Computed values

Pt on Si's site next to interstitial O in diamond cubic Si (Fd-3m) (charge -1, spin 1/2, about Cs symmetry, nucleus: Si with 4 Si at 2.35 to 2.37 Å, 3.81 Å from the atom with the most spin, mean of 2 alike) was studied in PBEsol on HSE06 geometries (remark: not a gapped ground state in this method; sensitive to the k-mesh; rough, as it's sensitive to the k-mesh; the isotropic part lacks core polarization), where its isotropic ²⁹Si hyperfine coupling a equals -20.2 MHz and its axial ²⁹Si hyperfine coupling b (A∥ = a + 2b) equals -1.72 MHz.
Within DD-PBE0 on HSE06 geometries, tin at the silicon position in sinoite (disilicon dinitride oxide) (charge -1, spin 1/2, about C1 symmetry, nucleus: Si with 1 O at 1.62 Å and 3 N at 1.72 to 1.75 Å, 3.02 Å from the atom with the most spin) (remark: this charge is never the stable one; the isotropic part lacks core polarization) is found to have an isotropic ²⁹Si hyperfine coupling a of 12.5 MHz and an axial ²⁹Si hyperfine coupling b (A∥ = a + 2b) of -0.80 MHz.